{"formula": "Rb2TeCl6", "sg": "#87", "case": "antimony replacing tellurium, 1 of 4 replaced", "xc": "DD-RSH-CAM", "theoretical gap between filled and empty levels [eV]": 2.179, "net spin moment of the cell [μB]": 1, "largest spin moment on one atom [μB]": 0.263}
{"formula": "Rh2CoAl4", "sg": "P4/mmm", "case": "neutral Co-on-Rh antisite (site 2 of 2), 28-atom cell, from the pure elements", "xc": "MS0", "remark": "doubtful: it includes the strain energy of another functional's geometry", "formation energy [eV]": 1.3}
{"formula": "ZrSc7Pt4Zn2", "sg": "C2/m", "case": "close pair", "xc": "PET-MAD-S 1.6 (machine-learned potential)", "interaction energy of the pair (negative for attraction) [eV]": 0.003}
{"formula": "Fr2TaCl6", "sg": "#225", "case": "(111) surface plane, film 12.0 angstroms in thickness", "xc": "r²SCAN", "density of states within about 0.2 eV of the Fermi level [states/eV per atom]": 1.391}